- SnSi5 [P21/m]: DFT-r2SCAN theoretical smallest direct gap 0.496 eV